Simulation summary

AlNbO4 (P2), F substituting for O (site 4 of 6), 1 in 24 | r2SCAN | net spin magnetisation per cell: 1 Bohr magnetons
orthorhombic copper germanate, Ge-site Pd, with 12.5% palladium | r2SCAN+rVV10 (remark: not the ground state; doubtful) | net spin magnetisation per cell: 4 Bohr magnetons | highest spin moment of any atom: 1.192 Bohr magnetons
ordered ZnS0.75Te0.25 (R3m), neutral vacancy on the Zn sublattice (site 1 of 4), calculated in a cell of 32 atoms | PBEsol (remark: doubtful) | net spin magnetisation per cell: 0.209 Bohr magnetons | highest spin moment of any atom: 0.040 Bohr magnetons
intermetallic LiTaIrAl (F-43m), neutral Ta-on-Li antisite, calculated in a cell of 32 atoms | HSE06 (remark: doubtful) | net spin magnetisation per cell: 2 Bohr magnetons